| Formula | Space group | Case | Theory | Static permittivity entered in the AMSET transport calculation | Effective polar-mode energy E_po [meV] |
|---|---|---|---|---|---|
| ZnSb₂ (zinc antimonide) | Pna2₁, orthorhombic | temperature: 900, bands: hse06, carriers: electrons, doping: 19 | phonons at Γ and the response to a field (r2SCAN) | 13.6 | 19 |
| Rb₂Na₂Sn₂Sb₂BrCl | R3m, rhombohedral | temperature: 600, bands: hse06, carriers: electrons, doping: 19 | phonons at Γ and the response to a field (r2SCAN) | 10.9 | 17 |
| β-zirconium diiodide | - | temperature: 900, bands: hse06, carriers: holes, doping: 19 | phonons at Γ and the response to a field (r2SCAN) | 13.4 | 20 |
| InWO₄ (indium tungsten oxide) | C2/m, monoclinic | temperature: 600, bands: hse06, carriers: holes, doping: 19 | phonons at Γ and the response to a field (r2SCAN+U) | 20.4 | 64 |